## TaNb₂AsO₁₀ [Pm], -2% uniaxial strain along [010]
r2SCAN results
lattice constant a: 3.920 Å
lattice constant b: 3.691 Å
lattice constant c: 12.75 Å
density: 5.414 g/cm³
mean distance to the nearest neighbour: 1.823 Å
shortest distance from As to its first shell of neighbours: 1.656 Å

## Ta₅NbC₂N₄ [Cm], -1.5% uniaxial strain along [001]
r2SCAN results
lattice constant a: 10.49 Å
lattice constant b: 5.860 Å
lattice constant c: 5.169 Å
density: 12.88 g/cm³
mean distance to the nearest neighbour: 2.086 Å
shortest distance from Ta to its first shell of neighbours: 2.044 Å